{"formula": "TiGeTe6", "sg": "C2/m, no. 12", "case": "hole trapped by its own lattice distortion", "xc": "r2SCAN+rVV10", "remark": "no self-trapped carrier was found", "energy gain upon self-trapping [eV]": 0.00}
{"formula": "Ti3O3N2", "sg": "Cmcm, no. 63", "case": "hole trapped by its own lattice distortion", "xc": "r2SCAN", "remark": "no self-trapped carrier was found", "energy gain upon self-trapping [eV]": 0.00}
{"formula": "3R-GaSe", "case": "hole trapped by its own lattice distortion", "xc": "r2SCAN+rVV10", "remark": "no self-trapped carrier was found", "energy gain upon self-trapping [eV]": 0.00}
{"formula": "CdSiAsP", "sg": "Cc", "case": "self-trapped electron", "xc": "r2SCAN", "remark": "no self-trapped carrier was found", "energy gain upon self-trapping [eV]": 0.00}
{"formula": "AgCuS", "sg": "Cmcm", "case": "self-trapped hole", "xc": "r2SCAN", "remark": "no self-trapped carrier was found", "energy gain upon self-trapping [eV]": 0.00}
{"formula": "CdBeGe2P4", "sg": "I-4, no. 82", "case": "self-trapped electron polaron", "xc": "r2SCAN", "remark": "no self-trapped carrier was found", "energy gain upon self-trapping [eV]": 0.00}
{"formula": "Ba8Al10O41B12", "sg": "P-1, no. 2", "case": "hole trapped by its own lattice distortion", "xc": "r2SCAN", "energy gain upon self-trapping [eV]": 1.33, "energy level above the valence band maximum [eV]": 2.99, "lattice distortion energy [eV]": 1.66}
{"formula": "HgCuAgGeS4", "sg": "I-4, no. 82", "case": "self-trapped electron polaron", "xc": "r2SCAN", "remark": "no self-trapped carrier was found", "energy gain upon self-trapping [eV]": 0.00}